DFT results

Compound, Symmetry, System, Method, Remark, Ordinary Hall coefficient for B ∥ a and ω_cτ ≪ 1 at 295 K (R_H < 0 for electrons) [×10⁻¹⁰ m³/C], Ordinary Hall resistivity per unit field ρ_H/B at 295 K for weak B along c (negative for electron-like conduction) [×10⁻¹⁰ m³/C], "Ordinary Hall coefficient R_0 in the weak-field limit at 295 K, averaged over directions (negative for electron-like carriers) [×10⁻¹⁰ m³/C]"
La2Zn17, R-3m, geometry optimized at the r²SCAN level, r2SCAN + spin-orbit coupling + Boltzmann transport with a constant relaxation time, the same calculation in r2SCAN missed its lab check on Hall coefficients for a constant mean free path, 1.01, 4.74, 2.25
CaCu2Si2, I4/mmm, geometry optimized at the r²SCAN level, LAK + Boltzmann transport with a constant relaxation time, the same calculation in r2SCAN missed its lab check on Hall coefficients for a constant mean free path, 0.213, -0.695, -0.089